Compound & Symmetry & Theory & AFQMC atomization energy per atom [eV/atom] & Relative correlation contribution to the cohesive energy [%] \\
\hline
Sr$_{4}$GeBr$_{4}$ & C2/m & AFQMC on cohesion (with the RPA's size correction) & 3.641 & 28 \\
BiScO$_{3}$ & R3c & AFQMC on cohesion (with the RPA's size correction) & 5.521 & 44 \\
Ag$_{2}$GeTeO$_{6}$ & R3 & AFQMC on cohesion (with the RPA's size correction) & 3.901 & 56 \\
Mg$_{2}$GeO$_{4}$ & Fd$\bar{3}$m & AFQMC on cohesion (with the RPA's size correction) & 5.25 & 35 \\
AlSiP$_{3}$ & Pnma & AFQMC on cohesion (with the RPA's size correction) & 4.20 & 49 \\
SiNCl & Pca2$_{1}$ & AFQMC on cohesion (with the RPA's size correction) & 5.032 & 35 \\
ZnBeO2 & I-42d & AFQMC on cohesion (with the RPA's size correction) & 4.92 & 31 \\
K$_{4}$BeAs$_{2}$ & R$\bar{3}$m & AFQMC on cohesion (with the RPA's size correction) & 2.35 & 43.3 \\
chalcopyrite ZnSiAs$_{2}$ & - & AFQMC on cohesion (with the RPA's size correction) & 3.27 & 51 \\
AlSI & Pca2$_{1}$ & AFQMC on cohesion (with the RPA's size correction) & 3.78 & 34 \\
K$_{2}$HgSe$_{2}$ & I4/mmm & AFQMC on cohesion (with the RPA's size correction) & 2.465 & 39 \\
Li$_{6}$O(AsO$_{4}$)Br & F$\bar{4}$3m & AFQMC on cohesion (with the RPA's size correction) & 4.23 & 37 \\